Calculated properties

Q: What does DD-PBE0 on HSE06 geometries give for the C–vacancy pair (VSi–CSi) in diamond cubic Si (space group Fd-3m) (charge -1, spin 1/2, about Cs symmetry, nucleus: Si with 4 Si at 2.35 to 2.36 Å, 3.81 Å from the atom with the most spin, mean of 2 alike) (remark: the isotropic part lacks core polarization)?
A: The isotropic ²⁹Si hyperfine coupling a is -30.4 MHz and the axial ²⁹Si hyperfine coupling b (A∥ = a + 2b) is -4.71 MHz.